Computed values

A neutral boron-on-silicon antisite in Fe6BSi2 (P31m) (27 atoms per supercell) was studied in DFT-PBEsol, where its N(E) within ~0.4 eV of E_F equals 0.715 states/eV per atom, its spin polarization near E_F equals -34.92 %, its total magnetic moment per cell equals 35.71 μ_B and its largest local magnetic moment (spin contribution) equals 2.252 μ_B.
Within HSE06+D3(BJ), an antimony dopant on a tellurium site (next to 3 Ta) in Hf2TaS4Te2 (P3m1) (1 of 8 replaced) is found to have a N(E) within ~0.4 eV of E_F of 0.276 states/eV per atom.
Within rVV10, a neutral selenium self-interstitial in Hf3ZrSe6Te2 (P2/m) (24 atoms per supercell) is found to have a N(E) within ~0.4 eV of E_F of 0.144 states/eV per atom.
A thallium dopant on a gallium site in TaZn2Ga4 (I4/mmm) (1 of 16 replaced) was studied in DFT-r2SCAN, where its N(E) within ~0.4 eV of E_F equals 0.341 states/eV per atom.
Within OFR2, NbNi2 (Fd-3m) is found to have a N(E) within ~0.4 eV of E_F of 1.422 states/eV per atom.
Within DFT-PBEsol, a chromium dopant on an aluminum site in MoSi2-type Au2Al (1 of 9 replaced) is found to have a N(E) within ~0.4 eV of E_F of 0.288 states/eV per atom, a spin polarization near E_F of 16.49 %, a total magnetic moment per cell of 3.005 μ_B and a largest local magnetic moment (spin contribution) of 3.177 μ_B.
Within DFT-r2SCAN, an iron dopant on a silicon site (6-fold site) in Pt2Si3 (P63/mmc) (16.7% Fe-doped) is found to have a N(E) within ~0.4 eV of E_F of 0.340 states/eV per atom, a spin polarization near E_F of 3.99 %, a total magnetic moment per cell of 3.137 μ_B and a largest local magnetic moment (spin contribution) of 3.330 μ_B.
A calcium dopant on an yttrium site (15-fold site) in Mn5Si3-type Y5Si3 (5% Ca-doped) was studied in DFT-HSE06, where its N(E) within ~0.4 eV of E_F equals 0.422 states/eV per atom.